DFT results

Pt (111)/A-type sesquioxide-type La2O3 (0001) interface
functional: r²SCAN+rVV10
remark: this method failed a lab check: a work of adhesion's change between two substrates
work of interfacial separation per unit area: 1.39 J/m2
adhesion work (no more than twice the surface energy of the metal): 1.39 J/m2
angle of contact: 110 deg

Ta (110)/Ti-ended orthorhombic perovskite-type CaTiO3 (010) interface
functional: r²SCAN+rVV10
remark: this method failed a lab check: a work of adhesion's change between two substrates
work of interfacial separation per unit area: 2.70 J/m2
adhesion work (no more than twice the surface energy of the metal): 2.70 J/m2
angle of contact: 93.2 deg

FeCo (110) [Pm-3m]/SrRuO3 (100) [Pnma]
functional: r²SCAN+rVV10
interface separation energy: 2.59 J/m2
shortest distance across the interface: 1.91 Å
contact potential difference Φ(FeCo) − Φ(SrRuO3): 0.142 eV

LuIr2 (111) [Fd-3m]/Cu (111) [Fm-3m]
functional: r²SCAN+rVV10
interface separation energy: 3.42 J/m2
shortest distance across the interface: 2.47 Å
contact potential difference Φ(LuIr2) − Φ(Cu): -0.902 eV

InSe (0001) [P-6m2]/CaMg2N2 (0001) [P-3m1]
functional: r²SCAN+rVV10
interface separation energy: 0.410 J/m2
shortest distance across the interface: 2.95 Å
interface dipole barrier: 1.12 eV

P43212 Cu2S(102) on P63mc CdS(10-10)
functional: r²SCAN+rVV10
interface separation energy: 0.725 J/m2
shortest distance across the interface: 2.28 Å
interface dipole barrier: -0.0606 eV

Pb(001) on HfO2(110) (polar orthorhombic hafnia structure)
functional: r²SCAN+rVV10
remark: this method failed a lab check: a work of adhesion's change between two substrates
work of interfacial separation per unit area: 0.680 J/m2
adhesion work (no more than twice the surface energy of the metal): 0.680 J/m2
angle of contact: 62.7 deg

Rb2SnCl6 (110) [Fm-3m]/SrTiO3 (110) [Pm-3m]
functional: r²SCAN+rVV10
interface separation energy: 0.289 J/m2
shortest distance across the interface: 2.69 Å
interface dipole barrier: -0.232 eV

P6222 NbSi2(10-10) on Pnnm CaBr2(110)
functional: r²SCAN+rVV10
remark: this method failed a lab check: work of separation
interface separation energy: 0.649 J/m2

SrMg2Bi2 (0001) [P-3m1]/CaS (100) [Fm-3m]
functional: r²SCAN+rVV10
interface separation energy: 0.762 J/m2
shortest distance across the interface: 2.56 Å
interface dipole barrier: 0.806 eV

CsICl2 (10-11) [R-3m]/ThNiSn (110) [F-43m]
functional: r²SCAN+rVV10
interface separation energy: 2.28 J/m2
shortest distance across the interface: 2.40 Å
interface dipole barrier: 2.10 eV

P63/mmc Zr(0001) on P63/mmc Ru(0001)
functional: r²SCAN+rVV10
interface separation energy: 5.21 J/m2
shortest distance across the interface: 2.56 Å
contact potential difference Φ(Zr) − Φ(Ru): -0.796 eV

I41/amd CaCrO4(100) on C2/m HgCdO2(100)
functional: r²SCAN+rVV10
interface separation energy: 0.885 J/m2
shortest distance across the interface: 2.41 Å
interface dipole barrier: 0.530 eV

IrO2 (110) [P4_2/mnm]/MoP (10-10) [P-6m2]
functional: r²SCAN+rVV10
interface separation energy: 3.13 J/m2
shortest distance across the interface: 1.63 Å
contact potential difference Φ(IrO2) − Φ(MoP): 0.650 eV

TiNiSn (110) [F-43m]/Cu2O (110) [Pn-3m]
functional: r²SCAN+rVV10
interface separation energy: 2.72 J/m2
shortest distance across the interface: 1.89 Å
interface dipole barrier: 0.358 eV

I41md NbP(101) on I4/mcm CoSn2(101)
functional: r²SCAN+rVV10
interface separation energy: 2.15 J/m2
shortest distance across the interface: 2.17 Å
contact potential difference Φ(NbP) − Φ(CoSn2): 0.143 eV